[r2SCAN+rVV10] an O vacancy with added N near the interface of amorphous Al2O3 on monolayer MoS2, 1.5 Å into the amorphous Al2O3 from interface 1 (remark: one site in one model; includes a wider rearrangement of the stack; its depth differs with its charge; not checked against measurements): dissociation energy for release of a free N atom, defect charge q = +1 in both initial and final states = 4.86 eV
[HISS] V_O+N near the SiO2/4H-SiC polar-face interfaces, 0.9 Å into the amorphous SiO2 from interface 1, the Si face, (0001), of 4H-SiC against SiO2 (remark: one site in one model; its rebonding leaves an atom further out short of a bond; not checked against measurements): dissociation energy for release of a free N atom, defect charge q = +2 in both initial and final states = 3.87 eV, dissociation energy for release of a free N atom, defect charge q = +1 in both initial and final states = 5.30 eV, energy released on capture of an isolated nitrogen atom from vacuum (EF − EV = 0 in 4H-SiC) = 4.02 eV